First-principles data

Q: What does DFT-HSE06 give for NpMnTl2Te4 (space group #10)?
A: The calculated band gap is 0.0 eV.

Task: estimate the DFT-HSE06 result for InGeS3 (space group P-31m).
Answer: calculated band gap 1.9 eV

Task: estimate the DFT-HSE06 result for Ga3K2 (space group #139).
Answer: calculated band gap 0.7 eV

Q: What does DFT-r2SCAN give for LaFeHf2N4 (space group Cmcm)?
A: The calculated band gap is 0.0 eV.

Task: estimate the DFT-HSE06 result for CeRhSiH (space group P4/nmm).
Answer: calculated band gap 0.0 eV

Task: estimate the DFT-HSE06 result for C15H14O3 (space group Pc).
Answer: calculated band gap 3.0 eV

Task: estimate the DFT-HSE06 result for AuYSi (space group #47).
Answer: calculated band gap 0.0 eV

Q: What does DFT-HSE06 give for NaTl2InCl6 (space group I4/m)?
A: The calculated band gap is 4.5 eV.

Task: estimate the DFT-HSE06 result for C20H14F4N4O2 (space group #2).
Answer: calculated band gap 4.6 eV

Q: What does DFT-HSE06 give for AlTe (space group #187)?
A: The calculated band gap is 1.5 eV.

Q: What does DFT-HSE06 give for TiGeO3 (space group #148)?
A: The calculated band gap is 1.8 eV.

Q: What does DFT-r2SCAN give for Ca7Sr2Ba3 (space group #10)?
A: The calculated band gap is 0.0 eV.